Relaxed structures from a DFT study of interstitial Ti in BiSbTe3 (P2/m)

They can include metastable forms and reference structures, such as a clean host or a free molecule. Learned potentials proposed many of the starting structures, and made any amorphous part.

A periodic cell (Bi10Sb10Te30Ti, charge -2), relaxed in HSE06:
51
Lattice="-7.5259 8.6777 0.0044 5.0161 4.3389 10.3884 2.5098 8.6777 -10.3928" pbc="T T T"
Sb 1.239 10.78 -8.514
Bi -2.508 13.016 -8.358
Te 0.124 8.66 -6.805
Te 0.119 12.935 -6.807
Te 3.634 10.827 -6.684
Te -3.855 15.124 -6.664
Te -1.325 15.04 -3.759
Te -1.268 10.83 -3.714
Te 2.432 12.895 -3.687
Te -1.084 6.586 -3.638
Te 2.396 8.657 -3.622
Te -5.191 13.144 -3.514
Bi -2.573 8.64 -2.056
Sb 1.252 14.938 -2.073
Sb 1.257 10.796 -1.982
Bi -2.538 12.977 -1.976
Bi 5.162 13.024 -2.012
Bi -2.452 17.241 -2.033
Sb 1.215 6.634 -1.817
Sb -6.238 11.033 -1.785
Te 0.09 13.144 -0.132
Te 3.737 15.177 -0.124
Te -0.082 4.37 -0.013
Te -3.826 6.494 -0.008
Te 3.757 10.831 -0.045
Te -0.004 17.29 0.014
Te -0.129 8.811 0.108
Te -3.699 15.184 0.068
Te -3.775 10.846 0.185
Sb 6.311 10.846 1.882
Bi 2.384 4.351 2.049
Sb -1.27 6.507 1.971
Bi 2.454 8.711 1.997
Sb -1.286 11.216 2.007
Bi 2.534 13.034 2.014
Sb -1.211 15.314 1.963
Bi -4.957 8.682 2.146
Te 5.107 8.685 3.597
Te 1.11 6.575 3.731
Te -2.553 13.154 3.749
Te 1.234 15.173 3.76
Te 1.64 10.86 3.919
Te -2.548 8.403 4.006
Ti -1.101 10.709 4.649
Te -0.116 8.824 6.5
Te -3.698 10.782 6.562
Te -0.166 12.847 6.575
Te 3.885 6.55 6.729
Bi 2.512 8.677 8.301
Sb -1.227 10.803 8.3
Te -2.467 12.982 10.372

A periodic cell (Bi10Sb10Te30Ti, charge +3, net moment 1 μB), relaxed in HSE06:
51
Lattice="-7.5259 8.6777 0.0044 5.0161 4.3389 10.3884 2.5098 8.6777 -10.3928" pbc="T T T"
Sb 1.216 10.853 -8.362
Bi -2.471 13.115 -8.312
Te 0.077 8.672 -6.705
Te 0.136 13.035 -6.699
Te 3.681 10.849 -6.626
Te -3.806 15.219 -6.631
Te -1.136 6.504 -3.775
Te -1.172 10.816 -3.772
Te -1.219 15.129 -3.762
Te 2.47 8.675 -3.704
Te -5.105 12.992 -3.716
Te 2.425 13.019 -3.676
Sb 1.331 6.487 -2.059
Bi -2.507 12.919 -2.087
Bi -2.363 8.63 -2.033
Sb 1.31 10.804 -2.036
Sb -6.37 10.879 -2.027
Bi 4.984 13.105 -1.987
Sb 1.131 15.047 -1.999
Bi -2.497 17.24 -1.992
Te 0.048 8.624 -0.075
Te 0.051 13.071 -0.084
Te 0.018 4.335 0
Te -3.724 6.539 0.022
Te -3.761 10.815 -0.042
Te 3.783 10.846 -0.011
Te -3.746 15.172 -0.011
Te 3.787 15.193 -0.002
Te -0.005 0.056 0.052
Te -0.008 17.306 0.061
Sb -1.226 10.791 1.711
Bi 2.506 4.226 2.034
Sb -1.101 6.426 1.966
Bi 2.579 8.592 1.976
Bi -5.119 8.731 2.036
Sb 6.25 10.888 2.004
Bi 2.533 13.125 1.979
Sb -1.089 15.329 1.965
Te -2.343 8.758 3.561
Te 1.164 10.85 3.628
Te -2.341 12.878 3.585
Te 1.268 6.446 3.711
Te 5.142 8.678 3.652
Te 1.256 15.241 3.742
Ti -1.264 10.836 5.177
Te 3.784 6.562 6.654
Te -0.123 8.829 6.791
Te -3.645 10.84 6.753
Te -0.124 12.939 6.8
Bi 2.564 8.784 8.358
Sb -1.239 10.896 8.654

A periodic cell (Bi10Sb10Te30Ti, charge +2), relaxed in HSE06:
51
Lattice="-7.5259 8.6777 0.0044 5.0161 4.3389 10.3884 2.5098 8.6777 -10.3928" pbc="T T T"
Te 2.498 8.666 -10.366
Sb 1.238 10.823 -8.362
Bi -2.489 13.076 -8.31
Te 0.064 8.643 -6.745
Te 3.68 10.821 -6.651
Te 0.096 12.955 -6.698
Te -3.854 15.149 -6.641
Te -1.156 6.526 -3.762
Te -1.237 10.778 -3.752
Te 2.43 8.646 -3.682
Te 2.402 12.929 -3.682
Te -1.293 15.012 -3.73
Te -5.159 13.021 -3.639
Bi -2.487 8.611 -2.054
Bi -2.563 12.879 -2.057
Sb 1.276 10.767 -2.005
Bi 5.017 13.063 -2.021
Sb 1.152 14.981 -2.021
Bi -2.482 17.228 -2.048
Sb 1.262 6.54 -1.935
Sb -6.347 10.931 -1.908
Te -0.009 4.288 -0.051
Te 0.06 13.091 -0.122
Te 3.78 15.142 -0.06
Te -3.796 6.487 0.01
Te 3.751 6.508 -0.005
Te -0.063 8.651 0.02
Te 3.752 10.806 -0.04
Te -0.014 17.278 0.032
Te -3.775 10.779 0.078
Bi 2.517 8.601 1.937
Bi 2.539 13.123 1.896
Sb -1.105 15.354 1.948
Bi 2.44 4.242 1.984
Bi -5.066 8.671 2.031
Sb 6.27 10.864 1.973
Sb -1.201 6.55 2.074
Sb -1.209 11.041 2.057
Te 5.109 8.654 3.62
Te 1.212 6.461 3.713
Te -2.43 13.043 3.742
Te 1.234 15.194 3.723
Te 1.296 10.889 3.759
Te -2.554 8.376 3.896
Ti -1.283 10.718 4.795
Te -3.619 10.786 6.614
Te 3.794 6.55 6.677
Te -0.163 8.862 6.663
Te -0.176 12.883 6.698
Bi 2.493 8.769 8.237
Sb -1.242 10.884 8.51

A periodic cell (Bi10Sb10Te30Ti, charge +2, net moment 2 μB), relaxed in HSE06:
51
Lattice="-7.5259 8.6777 0.0044 5.0161 4.3389 10.3884 2.5098 8.6777 -10.3928" pbc="T T T"
Te 2.475 8.691 -10.363
Sb 1.215 10.86 -8.366
Bi -2.506 13.068 -8.344
Te 0.059 8.666 -6.724
Te 0.091 13.004 -6.691
Te -3.844 15.181 -6.656
Te 3.663 10.819 -6.647
Te -1.167 6.476 -3.782
Te -1.211 10.791 -3.757
Te 2.436 8.668 -3.686
Te -5.135 12.979 -3.693
Te 2.393 13.01 -3.675
Te -1.236 15.12 -3.75
Bi -2.433 8.596 -2.078
Bi -2.534 12.925 -2.076
Sb 1.296 6.488 -2.022
Sb 1.268 10.793 -2.001
Sb -6.391 10.922 -1.956
Bi 4.973 13.063 -2.022
Sb 1.15 15.094 -2.02
Bi -2.516 17.259 -2.007
Te 0.011 8.605 -0.069
Te 0.013 4.304 -0.04
Te -3.757 6.499 0.031
Te -3.785 10.799 -0.027
Te 3.744 10.825 -0.02
Te -0.015 13.011 -0.036
Te -3.779 15.139 -0.021
Te 3.752 15.179 -0.019
Te -0.033 17.288 0.058
Sb -1.251 10.843 1.745
Bi 2.481 4.234 2.019
Bi 2.53 8.586 1.964
Bi -5.116 8.691 2.013
Sb 6.239 10.87 2.004
Bi 2.5 13.097 1.977
Sb -1.144 15.302 1.964
Sb -1.167 6.499 2.079
Te -2.432 8.641 3.621
Te 5.1 8.656 3.645
Te 1.192 10.818 3.624
Te -2.395 12.89 3.576
Te 1.245 6.454 3.741
Te 1.209 15.202 3.733
Ti -1.243 10.786 5.162
Te 3.785 6.526 6.655
Te -3.692 10.813 6.731
Te -0.133 8.703 6.807
Te -0.149 12.91 6.783
Bi 2.55 8.728 8.343
Sb -1.245 10.898 8.622

A periodic cell (Bi10Sb10Te30Ti, net moment 2 μB), relaxed in HSE06 with forces of up to 0.11 eV/Å left:
51
Lattice="-7.5259 8.6777 0.0044 5.0161 4.3389 10.3884 2.5098 8.6777 -10.3928" pbc="T T T"
Sb 1.229 10.789 -8.48
Bi -2.471 13.041 -8.343
Te 0.086 8.68 -6.754
Te 0.13 12.952 -6.772
Te 3.749 10.846 -6.654
Te -3.841 15.137 -6.609
Ti -2.503 17.329 -5.293
Te -1.178 6.501 -3.748
Te 2.499 8.691 -3.663
Te -1.191 10.879 -3.72
Te -5.136 12.996 -3.672
Te -1.264 15.232 -3.728
Te 2.387 13.094 -3.635
Sb 1.269 6.433 -1.993
Bi -2.451 8.656 -2.039
Sb -6.287 10.753 -2.028
Bi -2.57 12.987 -2.037
Bi 4.986 12.999 -2.042
Sb 1.225 10.931 -1.943
Sb 1.292 15.241 -1.93
Bi -2.521 17.333 -1.871
Te 0.021 4.361 0.002
Te -3.764 6.495 -0.039
Te 0.006 8.675 -0.014
Te -3.752 10.858 -0.023
Te 3.758 10.87 0.035
Te -0.007 12.996 -0.031
Te 7.509 12.99 -0.017
Te -3.764 15.172 0.02
Te 3.766 15.184 -0.02
Te 0.026 17.38 0.021
Sb -1.222 6.434 1.921
Bi -4.988 8.712 1.895
Bi 2.571 4.363 2.031
Bi 2.461 8.696 2.025
Sb -1.252 10.928 1.957
Sb 6.265 10.917 1.954
Bi 2.455 13.035 2.042
Sb -1.239 15.278 2.02
Te 5.092 8.648 3.649
Te 1.191 6.481 3.703
Te -2.451 8.651 3.652
Te 1.189 10.857 3.73
Te -2.383 13.014 3.655
Te 1.211 15.216 3.735
Te 3.809 6.472 6.646
Te -3.712 10.829 6.638
Te -0.073 8.688 6.745
Te -0.076 13.037 6.731
Bi 2.571 8.664 8.348
Sb -1.246 10.769 8.416

A periodic cell (Bi10Sb10Te30Ti, charge +1, net moment 1 μB), relaxed in HSE06:
51
Lattice="-7.5259 8.6777 0.0044 5.0161 4.3389 10.3884 2.5098 8.6777 -10.3928" pbc="T T T"
Sb 1.24 10.82 -8.408
Bi -2.511 13.05 -8.343
Te 0.092 8.655 -6.746
Te 3.679 10.827 -6.659
Te 0.086 12.945 -6.719
Te -3.858 15.144 -6.65
Te -1.155 6.519 -3.76
Te 2.431 8.665 -3.678
Te -1.229 10.795 -3.74
Te 2.398 12.97 -3.674
Te -1.267 15.057 -3.735
Te -5.142 13.038 -3.642
Bi -2.491 8.602 -2.066
Sb 1.258 6.519 -1.975
Sb 1.254 10.77 -2.003
Bi -2.547 12.926 -2.03
Bi 5.012 13.044 -2.005
Sb 1.155 15.015 -2.015
Bi -2.486 17.252 -2.02
Sb -6.375 10.908 -1.937
Te 0 4.294 -0.067
Te 0.028 13.053 -0.052
Te 3.769 15.175 -0.069
Te -3.783 6.491 0.011
Te -0.049 8.683 0.028
Te 3.754 10.82 -0.033
Te 7.514 13.013 0.001
Te -3.757 15.163 -0.01
Te -0.008 17.309 0.017
Te -3.723 10.793 0.1
Sb -1.234 10.993 1.878
Bi 2.451 4.285 2.01
Bi 2.5 8.639 1.975
Sb 6.273 10.847 1.968
Bi 2.525 13.079 1.976
Sb -1.164 15.308 1.964
Sb -1.24 6.516 2.077
Bi -5.052 8.662 2.057
Te 5.11 8.663 3.638
Te -2.456 13.058 3.634
Te 1.194 6.49 3.731
Te 1.371 10.864 3.723
Te 1.211 15.185 3.732
Te -2.563 8.372 3.831
Ti -1.261 10.724 4.87
Te 3.814 6.526 6.672
Te -0.126 8.789 6.71
Te -3.671 10.794 6.657
Te -0.142 12.922 6.713
Bi 2.506 8.731 8.311
Sb -1.258 10.846 8.488

A periodic cell (Bi10Sb10Te30Ti, charge +4), relaxed in DD-RSH-CAM:
51
Lattice="-7.5259 8.6777 0.0044 5.0161 4.3389 10.3884 2.5098 8.6777 -10.3928" pbc="T T T"
Sb 1.211 10.838 -8.355
Bi -2.472 13.125 -8.266
Te 0.067 8.663 -6.68
Te 0.157 13.023 -6.678
Te 3.673 10.833 -6.603
Te -3.808 15.227 -6.598
Te -1.134 6.517 -3.795
Te -1.175 10.811 -3.799
Te -1.242 15.134 -3.8
Te 2.482 8.684 -3.723
Te -5.12 13.008 -3.74
Te 2.414 13.034 -3.699
Sb 1.33 6.496 -2.071
Sb -6.373 10.868 -2.053
Bi -2.509 12.912 -2.12
Bi -2.37 8.637 -2.028
Sb 1.312 10.814 -2.04
Bi 4.955 13.134 -1.993
Sb 1.115 15.067 -2.032
Bi -2.511 17.22 -1.971
Te 0.047 8.637 -0.062
Te 0.05 13.08 -0.093
Te -0.005 0.051 0.043
Te 0.024 4.333 0.003
Te -3.706 6.533 0.032
Te -3.775 10.823 -0.048
Te 3.782 10.849 -0.008
Te -3.741 15.181 0.002
Te 3.779 15.185 -0.011
Te -0.001 17.301 0.08
Sb -1.208 10.808 1.68
Sb -1.077 6.407 1.973
Bi 2.593 8.579 1.991
Bi -5.136 8.726 2.023
Sb 6.243 10.879 2.011
Bi 2.533 13.133 1.981
Sb -1.069 15.329 1.99
Bi 2.502 4.21 2.071
Te -2.327 8.774 3.6
Te -2.327 12.858 3.641
Te 5.15 8.673 3.678
Te 1.107 10.854 3.681
Te 1.288 6.438 3.751
Te 1.279 15.244 3.788
Ti -1.312 10.813 5.15
Te 3.769 6.565 6.612
Te -0.136 8.863 6.75
Te -3.584 10.838 6.704
Te -0.139 12.9 6.764
Bi 2.57 8.79 8.332
Sb -1.223 10.89 8.674

A periodic cell (Bi10Sb10Te30Ti, charge +4), relaxed in DD-RSH-CAM:
51
Lattice="-7.5259 8.6777 0.0044 5.0161 4.3389 10.3884 2.5098 8.6777 -10.3928" pbc="T T T"
Te 2.494 8.719 -10.361
Sb 1.223 10.857 -8.353
Bi -2.477 13.121 -8.262
Te 0.065 8.668 -6.685
Te 0.148 13.039 -6.666
Te 3.678 10.835 -6.585
Te -3.809 15.221 -6.58
Te -1.134 6.515 -3.812
Te -1.172 10.816 -3.816
Te -5.115 12.99 -3.75
Te -1.233 15.153 -3.803
Te 2.48 8.68 -3.718
Te 2.422 13.034 -3.711
Sb 1.323 6.477 -2.073
Bi -2.499 12.918 -2.128
Bi -2.373 8.637 -2.035
Sb 1.304 10.811 -2.046
Sb -6.376 10.861 -2.048
Bi 4.972 13.129 -1.989
Sb 1.133 15.07 -2.025
Bi -2.496 17.234 -1.971
Te 0.054 8.645 -0.055
Te -3.777 10.817 -0.061
Te 0.03 13.067 -0.084
Te 0.02 4.332 0
Te -3.708 6.535 0.042
Te 3.781 10.848 -0.008
Te -3.742 15.16 -0.001
Te 3.775 15.205 -0.008
Te 0.013 17.315 0.067
Sb -1.245 10.806 1.723
Sb -1.093 6.429 1.977
Bi 2.586 8.574 1.987
Bi -5.11 8.725 2.042
Sb 6.256 10.887 2.017
Bi 2.525 13.127 1.975
Sb -1.092 15.316 1.985
Bi 2.5 4.223 2.065
Te -2.362 8.713 3.594
Te -2.36 12.934 3.618
Te 5.146 8.67 3.688
Te 1.146 10.843 3.666
Te 1.28 6.446 3.765
Te 1.266 15.224 3.786
Ti -1.283 10.832 5.167
Te 3.772 6.557 6.599
Te -3.629 10.846 6.724
Te -0.108 8.78 6.764
Te -0.103 12.968 6.761
Bi 2.574 8.781 8.334
Sb -1.211 10.881 8.631

A periodic cell (Bi10Sb10Te30Ti, charge +1, net moment 1 μB), relaxed in DD-RSH-CAM:
51
Lattice="-7.5259 8.6777 0.0044 5.0161 4.3389 10.3884 2.5098 8.6777 -10.3928" pbc="T T T"
Te 2.504 8.67 -10.374
Sb 1.246 10.819 -8.387
Bi -2.509 13.059 -8.313
Te 0.08 8.641 -6.737
Te 0.09 12.936 -6.688
Te 3.687 10.828 -6.625
Te -3.872 15.136 -6.615
Te -1.146 6.536 -3.786
Te -1.236 10.798 -3.774
Te -1.285 15.023 -3.752
Te 2.424 8.654 -3.696
Te 2.404 12.942 -3.699
Te -5.146 13.028 -3.662
Bi -2.501 8.618 -2.065
Sb 1.255 10.769 -2.006
Bi -2.561 12.903 -2.043
Bi 5.021 13.06 -2.01
Sb 1.167 14.984 -2.019
Bi -2.487 17.233 -2.042
Sb 1.254 6.532 -1.945
Sb -6.331 10.908 -1.923
Te -0.005 4.291 -0.052
Te 0.054 13.079 -0.105
Te 3.78 15.18 -0.069
Te -3.784 6.492 0.014
Te -0.064 8.667 0.024
Te 3.753 10.809 -0.039
Te -3.768 15.165 -0.002
Te 0.004 17.316 0.009
Te -3.771 10.778 0.085
Bi 2.546 13.109 1.926
Sb -1.15 15.318 1.943
Bi 2.45 4.277 2
Bi 2.494 8.634 1.971
Sb 6.278 10.842 1.955
Sb -1.228 11.031 2.002
Sb -1.237 6.522 2.079
Bi -5.051 8.658 2.063
Te 5.108 8.647 3.639
Te 1.342 10.895 3.728
Te -2.437 13.114 3.683
Te 1.217 15.179 3.746
Te 1.2 6.48 3.751
Te -2.585 8.309 3.893
Ti -1.293 10.682 4.846
Te -3.682 10.788 6.623
Te 3.806 6.534 6.651
Te -0.113 8.828 6.688
Te -0.149 12.954 6.693
Bi 2.535 8.754 8.274
Sb -1.243 10.86 8.486

A periodic cell (Bi10Sb10Te30Ti, net moment 2 μB), relaxed in DD-RSH-CAM with forces of up to 0.11 eV/Å left:
51
Lattice="-7.5259 8.6777 0.0044 5.0161 4.3389 10.3884 2.5098 8.6777 -10.3928" pbc="T T T"
Sb 1.252 10.821 -8.419
Bi -2.507 13.051 -8.32
Te 0.106 8.656 -6.748
Te 0.091 12.918 -6.705
Te 3.691 10.847 -6.631
Te -3.879 15.126 -6.618
Te -1.121 6.577 -3.763
Te -1.223 10.833 -3.754
Te 2.433 8.684 -3.688
Te 2.415 12.954 -3.7
Te -1.283 15.032 -3.742
Te -5.132 13.078 -3.631
Bi -2.506 8.641 -2.05
Sb 1.252 10.79 -1.998
Bi -2.549 12.937 -1.995
Bi 5.039 13.064 -1.998
Sb 1.19 14.992 -2.034
Bi -2.472 17.259 -2.034
Sb 1.245 6.565 -1.933
Sb -6.326 10.931 -1.918
Te -0.005 4.323 -0.055
Te 0.078 13.119 -0.103
Te 3.788 15.212 -0.096
Te -3.785 6.506 0.014
Te -7.517 8.679 0.01
Te 3.763 10.829 -0.035
Te -3.745 15.191 0.008
Te 0.026 17.345 -0.007
Te -0.07 8.713 0.061
Te -3.733 10.788 0.153
Sb 6.303 10.85 1.938
Bi 2.445 4.32 2.015
Bi 2.497 8.682 1.993
Sb -1.24 11.105 1.967
Bi 2.547 13.094 1.956
Sb -1.168 15.331 1.953
Sb -1.257 6.541 2.084
Bi -5.013 8.659 2.098
Te 5.118 8.669 3.647
Te -2.464 13.159 3.674
Te 1.182 6.524 3.762
Te 1.425 10.923 3.756
Te 1.206 15.176 3.755
Te -2.609 8.254 3.932
Ti -1.283 10.691 4.784
Te -3.685 10.803 6.617
Te 3.836 6.542 6.661
Te -0.083 8.855 6.659
Te -0.127 13.013 6.692
Bi 2.516 8.76 8.286
Sb -1.236 10.855 8.438

A periodic cell (Bi10Sb10Te30Ti, charge -1, net moment 1 μB), relaxed in DD-RSH-CAM:
51
Lattice="-7.5259 8.6777 0.0044 5.0161 4.3389 10.3884 2.5098 8.6777 -10.3928" pbc="T T T"
Sb 1.225 10.811 -8.445
Bi -2.527 13.036 -8.316
Te 0.121 8.658 -6.763
Te 3.68 10.851 -6.658
Te 0.09 12.92 -6.727
Te -3.882 15.126 -6.622
Te -1.234 10.835 -3.751
Te -1.306 15.032 -3.751
Te -1.08 6.555 -3.724
Te 2.423 8.669 -3.665
Te 2.41 12.932 -3.698
Te -5.136 13.083 -3.596
Bi -2.496 8.632 -2.056
Sb 1.244 10.784 -1.999
Bi -2.535 12.957 -1.986
Bi 5.067 13.061 -2.014
Sb 1.212 14.965 -2.038
Bi -2.451 17.267 -2.042
Sb 1.242 6.582 -1.883
Sb -6.272 10.949 -1.866
Te -0.049 4.318 -0.073
Te 0.078 13.109 -0.097
Te 3.754 15.19 -0.111
Te -3.788 6.499 0.007
Te -7.522 8.676 0.007
Te 3.76 10.826 -0.034
Te -3.702 15.203 0.029
Te 0.032 17.343 -0.015
Te -0.072 8.718 0.068
Te -3.752 10.798 0.16
Sb 6.303 10.85 1.909
Sb -1.18 15.326 1.942
Bi 2.392 4.336 2.001
Bi 2.49 8.708 2.025
Sb -1.301 11.162 1.97
Bi 2.525 13.049 2.008
Sb -1.276 6.56 2.07
Bi -5.022 8.653 2.092
Te 5.128 8.666 3.629
Te -2.506 13.167 3.653
Te 1.168 6.53 3.768
Te 1.217 15.17 3.779
Te -2.589 8.302 3.914
Te 1.55 10.893 3.882
Ti -1.209 10.726 4.733
Te -0.128 8.872 6.617
Te -3.68 10.815 6.585
Te 3.838 6.53 6.66
Te -0.12 13.011 6.686
Bi 2.524 8.706 8.27
Sb -1.233 10.854 8.412

A periodic cell (Bi10Sb10Te30Ti, charge -2), relaxed in DD-RSH-CAM:
51
Lattice="-7.5259 8.6777 0.0044 5.0161 4.3389 10.3884 2.5098 8.6777 -10.3928" pbc="T T T"
Sb 1.242 10.776 -8.522
Bi -2.502 13.01 -8.341
Te 0.114 8.647 -6.787
Te 0.137 12.951 -6.789
Te 3.646 10.827 -6.655
Te -3.825 15.135 -6.633
Te -1.317 15.036 -3.798
Te -1.103 6.61 -3.66
Te -1.271 10.829 -3.734
Te 2.439 12.909 -3.713
Te 2.403 8.662 -3.643
Te -5.211 13.16 -3.536
Bi -2.597 8.658 -2.059
Bi 5.162 13.019 -2.057
Sb 1.246 14.962 -2.088
Bi -2.443 17.24 -2.07
Sb 1.261 10.804 -1.991
Bi -2.551 12.966 -1.995
Sb 1.2 6.644 -1.817
Sb -6.251 11.015 -1.821
Te 0.076 13.145 -0.124
Te 3.754 15.165 -0.131
Te -0.069 4.351 -0.022
Te -3.823 6.497 -0.004
Te -7.479 8.653 -0.003
Te 3.766 10.826 -0.047
Te -0.002 17.266 0.016
Te -0.135 8.831 0.108
Te -3.7 15.199 0.07
Te -3.786 10.871 0.175
Sb 6.302 10.837 1.893
Sb -1.254 6.489 1.957
Bi 2.455 8.679 1.987
Sb -1.252 11.191 2.018
Bi 2.537 13.04 2.003
Sb -1.211 15.277 1.994
Bi 2.402 4.358 2.086
Bi -4.953 8.684 2.161
Te 5.101 8.686 3.622
Te 1.102 6.58 3.765
Te -2.561 13.143 3.841
Te 1.248 15.165 3.794
Te 1.608 10.85 3.944
Te -2.484 8.459 4.048
Ti -1.091 10.703 4.632
Te -0.132 8.85 6.496
Te -3.654 10.763 6.504
Te -0.235 12.816 6.561
Te 3.877 6.548 6.674
Bi 2.511 8.684 8.272
Sb -1.269 10.801 8.366

A periodic cell (Bi10Sb10Te30Ti, charge -2), relaxed in DD-RSH-CAM:
51
Lattice="-7.5259 8.6777 0.0044 5.0161 4.3389 10.3884 2.5098 8.6777 -10.3928" pbc="T T T"
Sb 1.242 10.785 -8.513
Bi -2.514 13.018 -8.339
Te 0.127 8.656 -6.789
Te 0.126 12.933 -6.781
Te 3.647 10.829 -6.651
Te -3.849 15.129 -6.628
Te -1.323 15.042 -3.792
Te -1.091 6.589 -3.668
Te -1.269 10.834 -3.747
Te 2.434 12.907 -3.707
Te 2.39 8.658 -3.64
Te -5.197 13.142 -3.546
Bi -2.565 8.65 -2.055
Sb 1.245 14.955 -2.074
Bi -2.456 17.24 -2.05
Sb 1.254 10.801 -1.986
Bi -2.545 12.969 -1.995
Bi 5.142 13.021 -2.034
Sb 1.213 6.628 -1.82
Sb -6.247 11.019 -1.807
Te 0.077 13.133 -0.121
Te 3.745 15.177 -0.118
Te -0.075 4.361 -0.016
Te -3.814 6.494 -0.002
Te -7.477 8.647 -0.011
Te 3.763 10.832 -0.042
Te 0.007 17.292 0.005
Te -0.127 8.808 0.1
Te -3.704 15.185 0.068
Te -3.779 10.844 0.175
Sb 6.306 10.842 1.886
Sb -1.266 6.508 1.984
Bi 2.46 8.71 2.01
Sb -1.283 11.18 1.99
Bi 2.54 13.047 2.011
Sb -1.205 15.302 1.963
Bi 2.378 4.353 2.051
Bi -4.978 8.679 2.148
Te 5.109 8.682 3.616
Te -2.547 13.152 3.738
Te 1.124 6.577 3.767
Te 1.242 15.171 3.795
Te 1.633 10.87 3.94
Te -2.54 8.388 4.003
Ti -1.113 10.718 4.677
Te -0.111 8.825 6.514
Te -3.7 10.776 6.533
Te -0.161 12.866 6.581
Te 3.875 6.544 6.695
Bi 2.52 8.687 8.292
Sb -1.235 10.811 8.329

A periodic cell (Bi10Sb10Te30Ti, charge +3, net moment 1 μB), relaxed in DD-RSH-CAM:
51
Lattice="-7.5259 8.6777 0.0044 5.0161 4.3389 10.3884 2.5098 8.6777 -10.3928" pbc="T T T"
Sb 1.218 10.856 -8.356
Bi -2.471 13.109 -8.298
Te 0.078 8.668 -6.686
Te 0.141 13.037 -6.676
Te 3.683 10.848 -6.6
Te -3.803 15.22 -6.603
Te -1.139 6.505 -3.8
Te -1.175 10.815 -3.8
Te -1.222 15.138 -3.79
Te 2.468 8.678 -3.722
Te -5.108 12.992 -3.739
Te 2.42 13.028 -3.695
Sb 1.329 6.485 -2.064
Bi -2.506 12.924 -2.102
Bi -2.373 8.632 -2.046
Sb 1.307 10.81 -2.04
Sb -6.366 10.878 -2.031
Bi 4.985 13.103 -1.999
Sb 1.135 15.065 -2.005
Bi -2.501 17.243 -1.999
Te 0.054 8.623 -0.07
Te 0.046 13.063 -0.081
Te -0.011 0.057 0.046
Te 0.02 4.333 -0.001
Te -3.722 6.538 0.024
Te -3.763 10.817 -0.043
Te 3.783 10.847 -0.011
Te -3.744 15.16 -0.009
Te 3.783 15.204 -0.005
Te -0.004 17.313 0.059
Sb -1.219 10.792 1.708
Bi 2.503 4.233 2.042
Sb -1.106 6.433 1.973
Bi 2.578 8.594 1.988
Bi -5.11 8.729 2.047
Sb 6.254 10.883 2.009
Bi 2.536 13.122 1.987
Sb -1.092 15.311 1.971
Te -2.352 8.735 3.581
Te -2.34 12.897 3.604
Te 1.269 6.451 3.743
Te 5.148 8.668 3.67
Te 1.185 10.85 3.654
Te 1.26 15.233 3.771
Ti -1.263 10.834 5.177
Te 3.783 6.556 6.623
Te -3.666 10.84 6.727
Te -0.122 8.81 6.773
Te -0.114 12.955 6.78
Bi 2.566 8.776 8.35
Sb -1.245 10.896 8.656

A periodic cell (Bi10Sb10Te30Ti, charge +2), relaxed in DD-RSH-CAM:
51
Lattice="-7.5259 8.6777 0.0044 5.0161 4.3389 10.3884 2.5098 8.6777 -10.3928" pbc="T T T"
Te 2.497 8.667 -10.364
Sb 1.238 10.823 -8.355
Bi -2.495 13.069 -8.296
Te 0.063 8.632 -6.734
Te 0.089 12.958 -6.678
Te 3.689 10.821 -6.626
Te -3.844 15.149 -6.617
Te -1.159 6.526 -3.783
Te -1.246 10.779 -3.773
Te -1.293 15.022 -3.764
Te 2.431 8.65 -3.7
Te 2.403 12.939 -3.701
Te -5.159 13.021 -3.657
Bi -2.499 8.611 -2.065
Bi -2.564 12.885 -2.072
Bi -2.481 17.231 -2.062
Sb 1.272 10.77 -2.014
Bi 5.019 13.058 -2.037
Sb 1.159 15.004 -2.03
Sb 1.261 6.54 -1.948
Sb -6.341 10.914 -1.925
Te -0.016 4.294 -0.052
Te 0.052 13.077 -0.113
Te 3.777 15.157 -0.06
Te -3.796 6.479 0.015
Te -0.06 8.656 0.019
Te 3.752 10.808 -0.036
Te -3.768 15.174 -0.006
Te -0.004 17.287 0.03
Te -3.778 10.785 0.074
Bi 2.541 13.117 1.914
Bi 2.443 4.251 1.998
Bi 2.517 8.601 1.956
Bi -5.063 8.666 2.048
Sb 6.275 10.855 1.978
Sb -1.217 11.023 2.045
Sb -1.115 15.333 1.956
Sb -1.201 6.546 2.079
Te 5.109 8.646 3.64
Te 1.226 6.459 3.737
Te 1.238 15.185 3.746
Te 1.324 10.891 3.796
Te -2.436 13.06 3.752
Te -2.558 8.388 3.921
Ti -1.272 10.731 4.794
Te -3.626 10.784 6.586
Te 3.783 6.549 6.653
Te -0.171 8.86 6.655
Te -0.172 12.89 6.676
Bi 2.488 8.765 8.23
Sb -1.25 10.883 8.517

A periodic cell (Bi10Sb10Te30Ti, charge +2, net moment 2 μB), relaxed in DD-RSH-CAM with forces of up to 0.13 eV/Å left:
51
Lattice="-7.5259 8.6777 0.0044 5.0161 4.3389 10.3884 2.5098 8.6777 -10.3928" pbc="T T T"
Sb 1.225 10.856 -8.355
Bi -2.514 13.063 -8.328
Te 0.067 8.662 -6.693
Te 0.095 13.001 -6.682
Te 3.678 10.827 -6.623
Te -3.835 15.195 -6.63
Te -1.182 6.467 -3.806
Te -1.204 10.795 -3.79
Te -1.242 15.143 -3.787
Te 2.429 8.672 -3.711
Te -5.126 12.995 -3.722
Te 2.387 13.026 -3.697
Te -1.22 19.496 -3.695
Bi -2.429 8.599 -2.078
Bi -2.516 12.943 -2.089
Sb 1.292 6.474 -2.04
Sb 1.263 10.804 -2.023
Sb -6.383 10.894 -1.993
Bi 4.964 13.054 -2.024
Sb 1.154 15.125 -2.025
Bi -2.522 17.262 -2.007
Te 0.013 4.3 -0.038
Te -3.761 6.502 0.022
Te 0.012 8.623 -0.046
Te -3.774 10.809 -0.034
Te 3.748 10.83 -0.013
Te -0.029 12.986 -0.006
Te 7.494 13.033 0.005
Te -3.776 15.139 -0.022
Te 3.739 15.176 -0.012
Te -0.025 17.309 0.041
Sb -1.268 10.808 1.742
Bi 2.479 4.26 2.029
Sb -1.169 6.477 2.028
Bi 2.534 8.601 1.998
Bi -5.105 8.696 2.015
Sb 6.242 10.861 2.011
Bi 2.499 13.082 2.001
Sb -1.152 15.255 1.972
Te -2.445 8.599 3.634
Te -2.407 12.944 3.594
Te 5.113 8.646 3.67
Te 1.234 10.813 3.681
Te 1.239 6.456 3.757
Te 1.213 15.196 3.767
Ti -1.248 10.807 5.162
Te 3.772 6.518 6.621
Te -0.126 8.672 6.799
Te -0.13 12.948 6.771
Bi 2.558 8.707 8.358
Sb -1.266 10.876 8.629
